DFT results

r²SCAN gives the (101) facet of Ti$_2$Co$_2$Cu [#127] (10.5 Å thick layer) a surface energy σ of 2.22 J m-2.
optB88-vdW predicts that the point defect Nb$_{Hf}$ (8-fold site) in Hf$_5$Sn$_3$ [#193] (site fraction 1/20) has a mean density of states in a window of roughly ±0.4 eV centred on E$_F$ of 0.609 states/eV per atom.
r²SCAN predicts that RhCo$_6$Pt [#123] has a unit cell dimension a of 3.639 Å and a c of 7.285 Å.
PBEsol gives the (0001) facet of neptunium trichloride [#176] (8.4 Å thick layer) a largest on-site spin moment of 3.618 Bohr magnetons.
r²SCAN gives LaCe$_3$Pt$_{16}$In$_4$ [#215] a theoretical band gap E$_g$ of 0.00 eV.
r²SCAN+D3(BJ) predicts that a sheet of vanadium ditelluride [#160] (1-layer) has a largest on-site spin moment of 1.240 Bohr magnetons.
LDA gives the (10-10) surface of Mn5Ir [P-62m] (7.6 Å film) (remark: doubtful: it includes the strain energy of another functional's geometry) a surface energy σ of 4.04 J m-2.
PET-OMat-S (machine-learned potential) gives the neutral point defect V$_{La}$ in LaNi$_3$Zn$_2$ [#191] (36-atom supercell, elemental reference states) a defect formation energy of 1.76 eV.
HSE06 gives the neutral point defect V$_{In}$ in Ni$_4$AuIn [#216] (24-site supercell) (remark: not the ground state; doubtful) a mean density of states in a window of roughly ±0.4 eV centred on E$_F$ of 0.646 states/eV per atom.
HSE12s predicts that ordered MoS$_{1.5}$Te$_{0.5}$ [#12] has a theoretical band gap E$_g$ of 1.05 eV.
PBEsol gives the neutral point defect V$_{Ce}$ in ceria (CeO$_2$) (48-site supercell) an average nearest-neighbor outward relaxation at the defect site of 0.098 Å and a maximum atomic displacement in the host lattice of 0.098 Å.
r²SCAN+rVV10 gives the neutral point defect Pd$_{Hf}$ in HfPdNiAl [#186] (32-site supercell) a mean density of states in a window of roughly ±0.4 eV centred on E$_F$ of 0.524 states/eV per atom.